First-principles data

| Formula | Case | Theory | Remark | Relative energy ΔE referenced to 0.75 perovskite SrZrO3 and 0.25 perovskite SrSnO3 [meV per formula unit] |
|---|---|---|---|---|
| perovskite SrZrO3 with 2 Sn for Zr in 8 formula units | one quasi-random cell, stress-free | DFT (LDA) | not checked against measurements | -29.8 |